[PBE] LuO₈ScTa₂ (space group #3): shortest distance from Lu to its first shell of neighbours = 2.183 Å, longest distance from Lu to its first shell of neighbours = 2.299 Å